formula, symmetry, method, volume per atom [Å^3/atom]
Zr-Nb compound ZrNb3, "Fm-3m, #225", vdW-DF-cx, 18.5